DFT results

| Crystal | Symmetry | Case | Theory | Remark | Result | measured |
|---|---|---|---|---|---|---|
| In1 Pd1 | Pm3̄m | -1.5% equibiaxial strain in (111) | r²SCAN | - | electronic density of states near the Fermi level (within about 0.2 eV) 0.308 states/eV per atom; mean Fermi velocity ⟨vF⟩ 11.24 10⁵ m/s; strain-induced change in total energy 5.155 meV per atom; direction-averaged in-plane stress σip (positive for tension) -3.529 GPa | - |
| Sc2CoIn | P4/mmm | - | HSE | - | electronic density of states near the Fermi level (within about 0.2 eV) 0.328 states/eV per atom; spin polarization P close to the Fermi level -12.42 %; largest local spin magnetic moment μ_spin 1.697 μB | - |
| Ag3 Co3 Ru2 | Pmm2 | - | GGA-PBEsol | - | electronic density of states near the Fermi level (within about 0.2 eV) 0.928 states/eV per atom; spin polarization P close to the Fermi level -23.42 %; largest local spin magnetic moment μ_spin 1.801 μB | - |
| Cr1 S2 Sr1 | P4/nmm | - | LDA | - | electronic density of states near the Fermi level (within about 0.2 eV) 0.448 states/eV per atom; spin polarization P close to the Fermi level -13.80 %; largest local spin magnetic moment μ_spin 2.641 μB | - |
| CaCu2O3 | Cmmm | - | r2SCAN+rVV10 | - | electronic density of states near the Fermi level (within about 0.2 eV) 0.323 states/eV per atom | - |
| Hf1 Ir1 Si5 | P4/mmm | - | optB88-vdW | - | electronic density of states near the Fermi level (within about 0.2 eV) 0.562 states/eV per atom | - |
| Sb3 Te4 | R3̄m | - | r2SCAN+rVV10 | doubtful | electronic density of states near the Fermi level (within about 0.2 eV) 0.464 states/eV per atom | - |
| Sn1 Sr1 Zn1 | P6̄m2 | keeping the SrAgSn lattice | HSE | - | electronic density of states near the Fermi level (within about 0.2 eV) 0.478 states/eV per atom | - |
| LiScHfCoCu2Al3 | Pm | - | r²SCAN | - | electronic density of states near the Fermi level (within about 0.2 eV) 0.528 states/eV per atom; VRH shear modulus G 47.71 GPa; Young's modulus E in the Hill approximation 124.1 GPa; Hill-averaged Poisson ratio 0.300; longitudinal sound velocity vl (polycrystalline) 5.261 km s⁻¹; transverse sound velocity vt of the polycrystalline aggregate 2.810 km s⁻¹ | - |
| Al3 Co1 Y3 Zn2 | P6̄2m | - | r²SCAN | - | electronic density of states near the Fermi level (within about 0.2 eV) 0.858 states/eV per atom | - |
| Al3 Fe2 Mn1 | Cmmm | - | GGA-PBEsol | - | electronic density of states near the Fermi level (within about 0.2 eV) 0.874 states/eV per atom; spin polarization P close to the Fermi level -65.80 %; largest local spin magnetic moment μ_spin 2.291 μB; magnetocrystalline anisotropy energy (MAE, easy axis positive) -0.012 meV per atom; magnetocrystalline anisotropy constant K (K > 0 for an easy axis) -0.167 MJ/m³; orbital magnetic moment of the most magnetic element 0.033 μB | - |
| Mn3Co4Si | P4/mmm | - | GGA-PBEsol | - | electronic density of states near the Fermi level (within about 0.2 eV) 0.560 states/eV per atom; spin polarization P close to the Fermi level 87.04 %; largest local spin magnetic moment μ_spin 3.008 μB | - |
| Au2 La3 Sn4 | C2/m | - | r²SCAN | - | electronic density of states near the Fermi level (within about 0.2 eV) 0.466 states/eV per atom; VRH shear modulus G 32.76 GPa; Young's modulus E in the Hill approximation 84.30 GPa; Hill-averaged Poisson ratio 0.287; longitudinal sound velocity vl (polycrystalline) 3.609 km s⁻¹; transverse sound velocity vt of the polycrystalline aggregate 1.973 km s⁻¹ | - |
| Ag3 Pt4 W1 | I4/mmm | - | HSE12s | - | electronic density of states near the Fermi level (within about 0.2 eV) 0.349 states/eV per atom | - |
| F1 N2 Rb2 | C2/m | keeping the K₂N₂F lattice | LDA | - | electronic density of states near the Fermi level (within about 0.2 eV) 0.405 states/eV per atom | - |
| As1 Ba4 S3 | Pm3̄m | +2.4% equibiaxial strain in (111) | vdW-DF-cx | - | electronic density of states near the Fermi level (within about 0.2 eV) 0.545 states/eV per atom | - |
| Mo1 Pt1 S6 V1 | Cm | P = 4 GPa | rev-vdW-DF2 | - | electronic density of states near the Fermi level (within about 0.2 eV) 0.315 states/eV per atom | - |
| Se1 Sn1 | Pm3̄m | keeping the SnTe lattice | WC | - | electronic density of states near the Fermi level (within about 0.2 eV) 0.536 states/eV per atom; mean Fermi velocity ⟨vF⟩ 5.331 10⁵ m/s | - |
| Ag3 Co6 Rh1 | P3m1 | keeping the Ir₃RhCo₆ lattice | r²SCAN | - | electronic density of states near the Fermi level (within about 0.2 eV) 0.669 states/eV per atom; spin polarization P close to the Fermi level -54.38 %; largest local spin magnetic moment μ_spin 1.973 μB | - |
| Mo5 Ni1 Pt1 Ti1 | Pmm2 | - | BEEF-vdW | - | electronic density of states near the Fermi level (within about 0.2 eV) 1.160 states/eV per atom | - |
| ordered PuSe₀.₂₅S₀.₇₅ | Pm3̄m | - | LDA | - | electronic density of states near the Fermi level (within about 0.2 eV) 3.217 states/eV per atom; spin polarization P close to the Fermi level 88.93 %; largest local spin magnetic moment μ_spin 4.759 μB | - |
| Zr4Cu3 | I4/mmm | on the lattice of Ti4Cu3 | SOGGA | - | electronic density of states near the Fermi level (within about 0.2 eV) 0.539 states/eV per atom | - |
| Lu4Co2NiZn | R-3m | - | LDA | - | electronic density of states near the Fermi level (within about 0.2 eV) 0.707 states/eV per atom | - |
| CaYAg2Ga4 | Amm2 | -3% uniaxial strain along [100] | LAK | - | electronic density of states near the Fermi level (within about 0.2 eV) 0.276 states/eV per atom | - |
| Cu1 Pt4 Zn3 | I4/mmm | - | rev-vdW-DF2 | - | electronic density of states near the Fermi level (within about 0.2 eV) 0.273 states/eV per atom | - |
| Hf1 Nb1 Se6 Sr2 | P4/mmm | - | HSE | doubtful: the k-mesh, or the interpolation on it, may be too coarse | electronic density of states near the Fermi level (within about 0.2 eV) 0.147 states/eV per atom | - |
| A15 Mo3Ge | Pm-3n | at 4.5 GPa | LDA | - | electronic density of states near the Fermi level (within about 0.2 eV) 0.505 states/eV per atom | - |
| Ni3Te4 | R-3m | at 20 GPa | r²SCAN | - | electronic density of states near the Fermi level (within about 0.2 eV) 0.584 states/eV per atom | - |
| Se6 Ta1 Ti1 Zr1 | P3m1 | - | LDA | - | electronic density of states near the Fermi level (within about 0.2 eV) 0.412 states/eV per atom | - |
| Cr1 N4 Ta2 Ti1 | R3m | - | HSE | - | electronic density of states near the Fermi level (within about 0.2 eV) 0.275 states/eV per atom; spin polarization P close to the Fermi level -4.03 %; largest local spin magnetic moment μ_spin 2.568 μB | - |
| full-Heusler ScPd₂Pb | - | - | MS1 | - | electronic density of states near the Fermi level (within about 0.2 eV) 0.434 states/eV per atom; mean Fermi velocity ⟨vF⟩ 5.965 10⁵ m/s | - |
| Mn4 N1 | Pm3̄m | +1.5% equibiaxial strain in (110) | r²SCAN | - | electronic density of states near the Fermi level (within about 0.2 eV) 0.832 states/eV per atom; spin polarization P close to the Fermi level -67.52 %; largest local spin magnetic moment μ_spin 3.981 μB | unstrained Mn4 N1 (Pm-3m): ordered moment = 3.8 μB (for Mn, 1a site) |